Relaxed structures from a DFT study of the aqueous cleavage of the Si-N bond of Si(NHSiH3)2F-NHSiH3 (a cluster model of silicon nitride) by water (helped by HF); 3 further explicit waters

They can include metastable forms and fragments. Learned potentials proposed many of the starting structures.

An intermediate (2 F, 21 H, 3 N, 4 O and 4 Si atoms, singlet), relaxed in B3LYP-D4 in a continuum of water:
34
pbc="F F F"
F -0.379 0.595 -1.114
Si -0.081 1.087 0.551
N -1.328 2.263 0.389
Si -2.185 2.729 -1.041
N 1.608 1.229 0.178
Si 2.301 1.409 -1.408
N -0.665 -0.61 1.058
Si -2.451 -0.799 1.29
O -0.26 -1.46 -2.903
F 0.168 1.442 2.198
O 1.095 -1.579 3.173
O 2.58 -1.555 0.829
O 0.469 -2.715 -0.592
H -0.341 -1.329 0.376
H -3.038 1.646 -1.592
H -1.293 3.198 -2.132
H -3.073 3.859 -0.657
H 2.167 1.628 0.933
H 1.626 2.442 -2.233
H 3.714 1.823 -1.211
H 2.292 0.134 -2.164
H 0.244 -2.412 -1.506
H -2.861 0.136 2.354
H -2.668 -2.203 1.698
H -3.103 -0.51 0.001
H 0.473 -1.301 -3.519
H -0.317 -0.644 -2.366
H 1.942 -2.061 0.28
H 0.888 -2.491 3.423
H 2.351 -0.622 0.633
H 1.725 -1.658 2.416
H -1.523 2.817 1.221
H 0.107 -3.61 -0.506
H -0.181 -0.879 1.942

The reactants' complex (2 F, 21 H, 3 N, 4 O and 4 Si atoms, singlet), relaxed in B3LYP-D4 in a continuum of water:
34
pbc="F F F"
F -1.406 -2.091 -1.514
Si -0.419 -0.809 -1.327
N -0.029 -0.103 -2.826
Si -0.912 1.131 -3.674
N 0.962 -1.466 -0.543
Si 1.814 -2.942 -0.908
N -1.336 0.3 -0.419
Si -2.811 0.081 0.464
O 1.274 0.455 3.011
F 0.179 2.869 0.157
O 0.204 -1.897 2.24
O 2.358 0.994 0.469
O -0.359 2.494 2.471
H 0.821 -0.434 -3.285
H -0.713 2.48 -3.083
H -2.367 0.84 -3.649
H -0.431 1.154 -5.076
H 1.585 -0.704 -0.223
H 2.501 -2.908 -2.228
H 2.834 -3.159 0.145
H 0.847 -4.063 -0.919
H -0.902 1.221 -0.305
H -2.657 -0.865 1.602
H -3.221 1.403 0.992
H -3.882 -0.457 -0.411
H 0.86 -0.431 2.83
H 1.733 0.378 3.86
H -0.051 2.751 1.155
H -0.762 -1.921 2.326
H 0.371 -1.791 1.274
H 2.106 0.816 1.401
H 1.72 1.674 0.187
H 0.237 1.749 2.769
H -0.148 3.253 3.038
